DFT results

When the ionizing electron–Si(SiH3)Cl2 collision producing SiCl2 + SiH3⁺ + 2e in the gas phase is calculated with B2GP-PLYP-D3(BJ)//ωB97X-D3(BJ) (remark: not checked against measurements), the thermochemical onset at 0 K is 9.60 eV.
When the gas-phase dissociative electron attachment e⁻ + SnMe3I → SnMe3 + I⁻ is calculated with PBE0-D3(BJ)//ωB97X-D3(BJ) (remark: not checked against measurements), the thermochemical onset at 0 K is 0.11 eV.
When the gas-phase dissociative ionization e⁻ + EtOH → CH2OH⁺ + CH3 + 2 e⁻ (parent molecule: ethanol) is calculated with r²SCAN-D4//ωB97X-D3(BJ), the thermochemical onset at 0 K is 11.06 eV.
When the dipolar dissociation (DD) channel e + C2H5Cl → H⁻ + [CH2ClCH2]⁺ + e (gas phase, rearranged cation) (parent molecule: chloroethane) is calculated with ωB97M-V//ωB97X-D3(BJ) (remark: not checked against measurements), the thermochemical onset at 0 K is 11.09 eV.
When the reaction Sb(SH)(g) + e⁻ → Sb⁺(g) + SH⁻(g) + e⁻ is calculated with CCSD(T)//ωB97X-D3(BJ) (remark: not checked against measurements; an atom's spin-orbit lowering may be too small), the thermochemical onset at 0 K is 8.69 eV.
We ran r²SCAN-D4//ωB97X-D3(BJ) on the Cl-loss channel forming CuBr⁻ in DEA to gaseous CuClBr (remark: not checked against measurements; the double hybrid and the other functionals disagree) and found that its thermochemical onset at 0 K is 1.64 eV.
We ran B2GP-PLYP-D3(BJ)//ωB97X-D3(BJ) on the reaction Co(SiCl3)(g) + e⁻ → Co⁺(g) + SiCl3(g) + 2e⁻ (remark: not checked against measurements) and found that its thermochemical onset at 0 K is 10.11 eV.
When the gas-phase dissociative ionization e⁻ + InH2(OMe) → InH(OMe) + H⁺ + 2 e⁻ is calculated with B2GP-PLYP-D3(BJ)//ωB97X-D3(BJ) (remark: not checked against measurements), the thermochemical onset at 0 K is 16.42 eV.